VRhPtPd (#99); r²SCAN; heat of formation: -0.4 eV per atom
Ca2MnBr6 (#148); r2SCAN+rVV10; heat of formation: -2.1 eV per atom